| Compound | Space group | Method | Formation energy per atom [eV/atom] |
|---|---|---|---|
| Sn3Ge2CPb2 | No. 160 | rev-vdW-DF2 | 0.50 |
| Sc2InAlN4 | Cmmm | r2SCAN | -1.35 |